GaNaTe2 [I-42d] was studied in SCAN, where its V/N equals 34 Å³/atom.
Cs3RbI4 [Cmmm] was studied in r²SCAN, where its directionally averaged hole effective mass (harmonic mean) equals 1.310 m_e.
N4Ti3W [Cmm2] was studied in HSE, where its V/N equals 10 Å³/atom.
D1a Cu4Ti was studied in PET-OMat-S (machine-learned potential), where its lowest optical phonon frequency at Γ (imaginary shown as negative) equals 152.9 1/cm.
Within r²SCAN, GePd8Sn [C2/m] is found to have a density of states within about 0.2 eV of the Fermi energy of 0.401 states/eV per atom.
Cd2Pb4SSe5 [C2/m] was studied in HISS (remark: doubtful: it includes the strain energy of another functional's geometry), where its mixing enthalpy with respect to Immm Pb2CdS3 and Immm Pb2CdSe3 equals 1.137 meV/atom.
Within r²SCAN, CdGeLi2Se2Te2 [Fmm2] (remark: doubtful: two programs disagree under PBEsol) is found to have a unit-cell parameter c of 12.08 Å and a ⟨d_NN⟩ (Li site, 4-fold coordination) of 2.627 Å.
O4SbSc [Cmmm] (under uniaxial strain of +1.6% in the [010] direction, other dimensions fixed) was studied in GGA-PBEsol, where its strain energy equals 2.510 meV/atom and its uniaxial stress σ (positive in tension) equals 4.548 GPa.
Within GGA-PBEsol, C4Ca3Fe4La [I4mm] is found to have a V/N of 16 Å³/atom.
Within r²SCAN, BaN2Zr [I-42d] is found to have a ρ of 5.481 g/cc, a nearest-neighbor distance averaged over all atoms of 2.250 Å, a unit-cell parameter a of 6.006 Å, a unit-cell parameter c of 8.621 Å and a ⟨d_NN⟩ (Zr site, 4-fold coordination) of 2.079 Å.
I6PbTlY [P312] was studied in r²SCAN, where its ρ equals 4.976 g/cc, its nearest-neighbor distance averaged over all atoms equals 3.117 Å, its unit-cell parameter a equals 8.048 Å, its unit-cell parameter c equals 7.507 Å and its ⟨d_NN⟩ (Pb site, 6-fold coordination) equals 3.230 Å.
Al3As2InN2 [P3m1] (P = 20 GPa) was studied in HISS, where its theoretical bandgap equals 0.0 eV.